formula; symmetry; case; functional; remark; result
tantalum mononitride (TaN); I41md; +2.4% biaxial strain in the (001) plane, other dimensions held; r²SCAN; -; "energy relative to the unstrained cell 34.16 meV/atom; mean in-plane stress, positive in tension 20.05 GPa"
TiAl3-type VPt3; -; +1.5% uniaxial strain along [110]; PET-OMat-S (machine-learned potential); -; "energy relative to the unstrained cell 2.784 meV/atom; uniaxial stress, positive in tension 3.823 GPa"
Ti3SnN2; P63/mmc; -; PBEsol; -; "lowest optical phonon at the zone centre (negative if imaginary) 62.93 cm⁻¹; resistivity from phonons at 300 K (in the basal plane) 48.98 μΩ cm; resistivity from phonons at 300 K (along c) 58.40 μΩ cm; electron-phonon coupling constant λ 0.881; electrons' mean free path at 300 K 2.729 nm"
ScInS2; P63/mmc; -4.5% biaxial strain in the (0001) plane; PBEsol; -; calculated band gap 0.16 eV
KBiHf2O6; P4mm; -; HSE06; -; energy of formation -2.68 eV per atom
CaFI; P4/nmm; -; HSE06+BSE; -; "binding energy of the lowest direct exciton 0.676 eV; energy of the lowest bright exciton 4.950 eV; refractive index at 589 nm with excitons 2.067"
MgHg2Cd3S3Te3; P31m; -; SevenNet-l3i5 (machine-learned potential); -; volume 30.8 Å³ per atom
VWMo2S6Se2; P1; -; rVV10; -; energy of formation -0.85 eV per atom
CaMgSe2; P4/mmm; -1.5% biaxial strain in the (100) plane, other dimensions held; HSE06; -; calculated band gap 2.14 eV
ScAgS2; P-3m1; -; WC; -; mean electron mass 0.47 electron masses
Hf2ZrS4Se2; P3m1; -; rVV10; -; volume 23.8 Å³ per atom
Sn2CAs4; Aea2; -; HSE06; doubtful: it includes the strain energy of another functional's geometry; energy of formation 0.46 eV per atom